{"formula": "amorphous 4:2:3 indium-gallium-zinc oxide", "case": "O atom (bonded to 2 In, 1 Ga and 1 Zn; 2.47 Å from the defect) at an O vacancy holding one H (charge +1; as H on metal; the missing O was bonded to 2 In and 2 Zn; nearest metals Zn at 1.8 Å, Zn at 1.9 Å, In at 2.0 Å, In at 2.6 Å and In at 3.7 Å)", "xc": "HSE06 on r2SCAN geometries", "remark": "such values missed their lab check; a learned potential made the glass", "NQCC C_Q for ¹⁷O [MHz]": -2.11}
{"formula": "gaseous BuPO3H2", "case": "name: butylphosphonic acid", "xc": "B2GP-PLYP-D3(BJ)//ωB97X-D3(BJ)", "IP_vert [eV]": 10.84}
{"formula": "the gas-phase dissociative ionization e⁻ + SnClBr2 → SnClBr⁺ + Br + 2 e⁻", "xc": "B2GP-PLYP-D3(BJ)//ωB97X-D3(BJ)", "remark": "not checked against measurements", "thermodynamic threshold (T = 0 K) [eV]": 11.05}
{"formula": "polar Pca2₁ phase of Hf₀.₅Zr₀.₅O₂ with 6.25 cat.% Ge", "case": "(111) film, εxx = εyy = +1%, single SQS cell (Hf₁₅Zr₁₅Ge₂O₆₄)", "xc": "r2SCAN meta-GGA", "remark": "not checked against measurements", "a-axis lattice constant [Å]": 5.333, "cell parameter b [Å]": 5.040, "c-axis lattice parameter [Å]": 5.074}
{"formula": "C54 TiSi2", "sg": "Fddd", "case": "Pd on Ti's site", "xc": "RPBE", "remark": "not checked against measurements", "P_min, lowest principal value of the elastic dipole tensor Pij (P > 0 for expansion) [eV]": -2.4, "P2, elastic dipole tensor eigenvalue with P1 ≤ P2 ≤ P3 (positive for expansion) [eV]": -0.1, "elastic dipole tensor, max. principal value (> 0 for expansion) [eV]": 1.8}
{"formula": "SnF4(001)", "case": "reaction Sn* + F* + HCOOH(g) → Sn(HCOO)* + HF(g) at a top Sn atom (originally bonded to 6 F), 1.65 nm² cell", "xc": "ωB97M-V//r2SCAN+rVV10", "remark": "not checked against measurements", "energy change on ligand uptake [eV]": 0.00}
{"formula": "bare tetragonal W2N(001), of the β-Mo2N type", "case": "(dimethylamino)trimethylsilane adsorbed, surface cell area 1.46 nm², p = 10 Pa", "xc": "transition-state theory on r2SCAN+rVV10", "remark": "not checked against measurements; the slab has a lower form", "log10 of the fractional coverage of physisorbed or chemisorbed intact molecules in equilibrium with the gas at 250 °C, not counting reactions": -0.1}
{"formula": "a-Ga-Zn-O (Ga:Zn = 1:1) containing an F_i defect", "case": "site of a twofold-coordinated fluoride anion at charge -1, F–Ga and F–Zn distances of 1.88 and 2.15 Å respectively, Fermi energy at the conduction band edge, with respect to ½F₂", "xc": "HISS", "remark": "a learned potential made the glass; not checked against measurements; one site in one model", "E^f (q = -1) [eV]": -4.48}
{"formula": "amorphous 1:3:2 indium-gallium-zinc oxide", "case": "Ga atom (bonded to 4 O; to 6 O without the defect; 2.22 Å from the defect) at an O vacancy (charge 0; the missing O was bonded to 2 In, 1 Ga and 1 Zn; nearest metals In at 1.8 Å, In at 1.9 Å, Ga at 2.2 Å, Zn at 2.5 Å and Ga at 3.6 Å)", "xc": "LAK on r2SCAN geometries", "remark": "such values missed their lab check; a learned potential made the glass", "gallium-71 quadrupolar coupling C_Q [MHz]": 27.2}
{"formula": "aqueous equilibrium [Ce(H2O)9]⁴⁺ + HO2⁻ ⇌ [Ce(HO2)(H2O)7]³⁺ + 2 H2O", "case": "ligand, in any protonation state: peroxide", "xc": "PBE0-D3(BJ)/SMD//B3LYP-D4 with 12 explicit outer waters", "remark": "the same calculation in ωB97M-V/SMD missed its lab check; the method's mean absolute error on like measurements is 2.2 log units", "log stability constant (log₁₀ K) at 25 °C": 17.6}
{"formula": "substitutional W on Si sites at the WSi₂(110)/TiN(111) interface (tetragonal WSi₂, N-terminated TiN)", "case": "substituting for Si on the interface plane, one antisite atom per 0.71 nm², matched at 4:9 surface cells, rotated by 0.2°, TiN strained by 1.2% and 0.4%", "xc": "r2SCAN meta-GGA", "remark": "not checked against measurements; an idealized interface, with no sites tried inside the TiN; the antisite atom relaxes over 1 Å off that site", "E_seg relative to a substitutional site in bulk WSi₂ (negative if bound) [eV]": -3.23}
{"formula": "product adduct in the gas-phase ligand-exchange reaction of VOCl₃ with BH₃ to give VH(O)Cl₂ and BH₂Cl", "case": "multiplicity = 1", "xc": "ωB97M-V//ωB97X-D3(BJ)", "remark": "not checked against measurements", "enthalpy relative to the separated reactants at 298 K [kJ/mol]": -57.0}